Task: estimate the r2SCAN+U result for CaScMoO4 in P4122.
Answer: E_f -3.06 eV per atom

Task: estimate the DFT (r2SCAN) result for Mo2P3 in P63/mmc.
Answer: E_f -0.60 eV per atom

Task: estimate the r2SCAN+D4 result for Bi4Al3I13 in Cm.
Answer: E_f -0.55 eV per atom

Task: estimate the DFT-PBE result for WO3 (tungstia) in Pnma.
Answer: E_f -2.17 eV per atom
When WO3 (P21/c) is measured, the formation enthalpy is -200.84 kcal/mol (298 K).

Task: estimate the DFT (r2SCAN) result for SrCaRh4As4 in P4/mmm.
Answer: E_f -0.86 eV per atom

Q: What does DFT (r2SCAN) give for LaScNi2C4 in C2/m?
A: The E_f is -0.33 eV per atom.

Q: What does DFT-PBE give for K6AsI3 in R-3?
A: The E_f is -0.99 eV per atom.

Task: estimate the DFT (r2SCAN) result for Mn3Ru3BAs2 in P-62m.
Answer: E_f -0.39 eV per atom

Q: What does r2SCAN+rVV10 give for MgSn2Cl6 in R3?
A: The E_f is -1.53 eV per atom.

Q: What does DFT (r2SCAN) give for La4MgO4Te3 in R-3m?
A: The E_f is -2.83 eV per atom.

Task: estimate the DFT-PBE result for BeH2B2O5 in P21.
Answer: E_f -2.00 eV per atom

Q: What does DFT (r2SCAN) give for MgNiO2 in C2/m?
A: The E_f is -2.08 eV per atom.

Task: estimate the r2SCAN+rVV10 result for KSmS2 in R-3m.
Answer: E_f -2.18 eV per atom

Q: What does r2SCAN+rVV10 give for Li5V3O8 in F222?
A: The E_f is -2.56 eV per atom.

Task: estimate the r2SCAN+rVV10 result for Ba2CuNS in I4mm.
Answer: E_f -1.10 eV per atom

Task: estimate the DFT-PBE result for Ti5Ga in P-6m2.
Answer: E_f -0.10 eV per atom